Task: estimate the HSE06 on r2SCAN geometries result for an O atom (bonded to 1 In, 2 Ga and 2 Zn; to 1 In, 2 Ga and 1 Zn without the defect; 3.44 Å from the defect) at an O vacancy with one H 3.3 Å away (charge -1; as H on metal; the missing O was bonded to 3 In and 1 Zn; the metals nearest to the vacant site are In at 1.7 Å, In at 2.1 Å, In at 2.5 Å, In at 2.7 Å and Zn at 3.7 Å) in amorphous 3:1:2 indium-gallium-zinc oxide (remark: such values missed their lab check; a learned potential made the glass; it may ionize in a larger cell; metals trap two of the electrons, and in HSE06 such forms are almost never as stable as charge +1).
Answer: oxygen-17 quadrupolar coupling C_Q 3.35 MHz

Q: What does r2SCAN give for an O atom (bonded to 3 Ga at 1.90 to 1.96 Å) in amorphous GaZnO_x (Ga/Zn = 5/1) (undefected host, quenched structure no. 3) (remark: such values missed their lab check; a learned potential made the glass)?
A: The oxygen-17 quadrupolar coupling C_Q is -4.73 MHz and the η$_Q$ is 0.80.